Q: What does DFT-r2SCAN give for an In atom (neighbours O at 2.12, 2.14, 2.19, 2.20, 2.22 and 2.33 Å; nearest metal In at 3.16 Å; 4.0 Å from the defect) at an O vacancy (charge +1; the missing O was bonded to 2 Ga and 1 Zn; nearest metals Ga at 1.8 Å, Ga at 1.8 Å, Zn at 2.4 Å, Ga at 3.9 Å and In at 3.9 Å) in amorphous InGaZnO4 (remark: not checked against measurements; a learned potential made the glass; this method's Ga and In couplings were 30 to 70% too small in two measured radicals; the isotropic part lacks core polarization; this form is never the stable one in HSE06)?
A: The a_iso(¹¹⁵In) is -15.0 MHz, the principal hyperfine parameter Aii of ¹¹⁵In (smallest in magnitude) is -14.0 MHz, the ¹¹⁵In HFCC (intermediate-magnitude principal component) is -15.4 MHz and the principal value of A(¹¹⁵In) with the largest magnitude is -15.5 MHz.